Computed values

According to transition-state theory with Eckart tunneling on r²SCAN-D4//ωB97X-D3(BJ), the gas-phase reaction H2O + SiCl(OSiH3)3 → HCl + Si(OH)(OSiH3)3 (second reactant: a molecular model of a chloride; surface modeled: silica) (remark: not checked against measurements) has a common logarithm of the high-pressure limiting rate coefficient in cm³ molecule⁻¹ s⁻¹ at 100 °C of -25.0, a common logarithm of the high-pressure limiting rate coefficient in cm³ molecule⁻¹ s⁻¹ at 200 °C of -22.9, a common logarithm of the high-pressure limiting rate coefficient in cm³ molecule⁻¹ s⁻¹ at 300 °C of -21.4 and a common logarithm of the high-pressure limiting rate coefficient in cm³ molecule⁻¹ s⁻¹ at 400 °C of -20.3.

According to transition-state theory with Eckart tunneling on PBE0-D3(BJ)//ωB97X-D3(BJ), the gas-phase reaction CH3C(O)OH + cyclo[OSiH2OSiH2OSiH2OSiH2] → CH3C(O)OSiH2OSiH2OSiH2OSiH2OH (second reactant: a molecular model of a siloxane ring of four Si; surface modeled: silica) (remark: not checked against measurements) has a common logarithm of the high-pressure limiting rate coefficient in cm³ molecule⁻¹ s⁻¹ at 100 °C of -21.8, a common logarithm of the high-pressure limiting rate coefficient in cm³ molecule⁻¹ s⁻¹ at 200 °C of -20.5, a common logarithm of the high-pressure limiting rate coefficient in cm³ molecule⁻¹ s⁻¹ at 300 °C of -19.6 and a common logarithm of the high-pressure limiting rate coefficient in cm³ molecule⁻¹ s⁻¹ at 400 °C of -19.0.